First-principles data

(10-10) In2AlN3 surface in P-3m1, #164, 8.2 Å film / PET-OMat-S (machine-learned potential) / surface energy: 1.58 J/m²
RbNbI4Cl2 in P-1 / PET-OMAD-S (machine-learned potential) / volume: 35.3 Å³ per atom
Ga6Al15Si2P19 in P1, #1, far pair / r2SCAN+D4 (remark: doubtful: the moment doesn't fit the electron count, so bands are partly filled on this k-mesh) / net spin moment of the cell: 0.537 μB / largest spin moment on one atom: 0.071 μB
Cu9Zn2Ge in P4/mmm, #123, neutral Zn_{Ge}, 48-atom cell, from the pure elements / MACE-MPA-0 (machine-learned potential) / formation energy: -0.29 eV